Calculated properties

Crystal	Space group	System	Theory	Remark	Result
Ta2W4Mo	R-3m, no. 166	-1.2% uniaxial strain along [0001]	r²SCAN	-	a 4.530 Å; c-axis length 19.32 Å; density 17.30 g/cm³; average nearest-neighbor distance ⟨dNN⟩ 2.721 Å; shortest Mo–neighbor distance in the first coordination shell 2.731 Å; d_max from Mo to its first coordination shell 2.769 Å
SnSc2Te4	R-3m	-	r2SCAN+rVV10	doubtful: it includes the strain energy of another functional's geometry	heat of formation -0.45 eV/atom
Ti5Co6Ni	Immm, no. 71	at 3 GPa	MS-PBEl	-	density of electronic states g(E) within roughly 0.4 eV on either side of the Fermi level 0.730 states/eV per atom
Ti4Ru	I4/m	-	SevenNet-0 (machine-learned potential)	without LO-TO splitting	maximum zone-center phonon frequency (no LO-TO splitting) 189 cm^-1
C10H12Cl2AgN4O2	P-1, no. 2	at 3 GPa	HSE06+D3(BJ)	-	theoretical Eg 0.00 eV
Be4RuGe	F-43m, no. 216	-	PBEsol	-	volume per atom 9.5 Å³/atom
CoNi4	R-3m, no. 166	+2.4% uniaxial strain along [0001]	PBEsol	-	volume per atom 10.5 Å³/atom
KIn3Sb2Te2	P-4m2, no. 115	-	r²SCAN	-	reciprocal of the direction-averaged inverse hole effective mass 0.510 mₑ
C5H6O2	P21/c, no. 14	-	r²SCAN	-	theoretical Eg 3.11 eV
BiAs2InSe2Te4	Pm, no. 6	-	r2SCAN+rVV10	-	shortest Bi–neighbor distance in the first coordination shell 2.908 Å; d_max from Bi to its first coordination shell 3.190 Å
WCo3	Pm-3n, no. 223	-	r2SCAN+SOC	-	density of electronic states g(E) within roughly 0.2 eV on either side of the Fermi level 0.741 states/eV per atom; largest atomic spin magnetic moment 1.144 μB; maximum absolute local orbital moment 0.093 μB
xenon difluoride	I4/mmm, no. 139	-1.5% uniaxial strain along [001]	HSE06+D3	-	CBM effective mass 1.25 mₑ
IrNi3Cu4	Cmm2, no. 35	-	MACE-MPA-0 (machine-learned potential)	-	heat of formation 0.07 eV/atom
CuIn4AlTe8	P-42m, no. 111	-	GW (G₀W₀@PBEsol)	-	theoretical Eg 0.82 eV
RbLiMoO4	P31c	-	HSE06	-	theoretical Eg 6.21 eV
MgSnSeTe	P63mc, no. 186	-	rev-vdW-DF2	-	CBM effective mass 0.33 mₑ